TbMoO₄Br (P-1) by DFT-r2SCAN -> Tb 5d PDOS per atom integrated over occupied states 1.2, normalized first moment of the occupied Tb 5d projected density of states about the VBM -3.94 eV, Mo 4d PDOS per atom integrated over occupied states 3.4, normalized first moment of the occupied Mo 4d projected density of states about the VBM -5.49 eV, O 2p PDOS per atom integrated over occupied states 4.7, normalized first moment of the occupied O 2p projected density of states about the VBM -3.82 eV
Ca6MgZn (I4/mmm) by DFT-r2SCAN -> d_NN(Ca–Mg) 3.31 angstrom, d_NN(Ca–Zn) 3.31 angstrom, distance between nearest calcium atoms 3.73 angstrom
Y₂Ni₃RuGe₄ (P-4m2) by DFT-r2SCAN -> (ρλ)_max (worst transport axis) 64.4 ×10⁻¹⁶ Ω m²
GdWB₄ (Pbam) by DFT-r2SCAN -> ratio of bulk modulus to shear modulus 1.10, longitudinal wave velocity 7.08 km s⁻¹, transverse sound velocity 4.54 km s⁻¹, average speed of sound 4.99 km s⁻¹, θ_Debye 673 K, glass limit of κ_lat 1.8 W m⁻¹ K⁻¹
Y₂ZrAl (Imm2) by DFT-r2SCAN -> Y 4d partial density of states at the Fermi level per eV per Y atom 0.58, Zr 4d partial density of states at the Fermi level per eV per Zr atom 1.05, Al 3p partial density of states at the Fermi level per eV per Al atom 0.33
C8H18N2S (P-1) by r2SCAN+rVV10 -> d_NN(C–H) 1.09 angstrom, d_NN(C–N) 1.47 angstrom, d_NN(N–S) 1.53 angstrom
ordered SrIn₁.₅Al₀.₅ (P3m1) by DFT-r2SCAN -> bulk modulus K 41 GPa
Hg₂USe₂ (C2/m) by r2SCAN+rVV10 -> L* 66, a* (CIELAB colour) 1, CIELAB b* -3, metric chroma C*_ab 3